Computed values

[RPBE] W diffusion along the fcc Rh Σ3[1-10](112) STGB (remark: the same calculation in r2SCAN missed its lab check): energy barrier for migration along [1-10] of the pair formed by W on a Rh site and a Rh vacancy = 1.34 eV, energy barrier for migration along [11-1] of the pair formed by W on a Rh site and a Rh vacancy = 1.33 eV, barrier to tungsten migration by an interstitial or interstitialcy mechanism along [1-10] = 0.74 eV, barrier to tungsten migration by an interstitial or interstitialcy mechanism along [11-1] = 0.74 eV